compound & symmetry & system & theory & lattice thermal conductivity within one 100 nm grain (a) [W/(m K)] & lattice thermal conductivity within one 100 nm grain (b) [W/(m K)] & lattice thermal conductivity within one 100 nm grain (c) [W/(m K)] \\
\hline
Ga$_{4}$MgO$_{7}$ & C2/c & evaluated at temperature T = 300 K & DFT-r2SCAN & 3.9 & 3.1 & 6.1 \\
ScAg$_{2}$YO$_{4}$ & P$\bar{3}$m1 & evaluated at temperature T = 600 K & DFT-r2SCAN & 3.5 & 3.5 & 4.3 \\
NbSnScO$_{6}$ & P4$_{2}$nm & evaluated at temperature T = 600 K & DFT-r2SCAN & 4.6 & 4.6 & 4.3 \\
CoInGaO4 & Imma & at 600 K & r2SCAN+U & 5.4 & 6.0 & 5.1 \\
ZnGdPO & R$\bar{3}$m & evaluated at temperature T = 600 K & DFT-r2SCAN & 3.2 & 3.2 & 1.6 \\
Cu$_{2}$SrGeS$_{4}$ & C2 & evaluated at temperature T = 300 K & DFT-r2SCAN & 0.67 & 0.96 & 0.54 \\
Gd3InO6 & Cmc21 & at 600 K & DFT-r2SCAN & 1.7 & 1.7 & 2.2 \\
olivine-type MnCaGeO$_{4}$ & - & evaluated at temperature T = 300 K & r2SCAN+U & 2.5 & 3.8 & 4.1 \\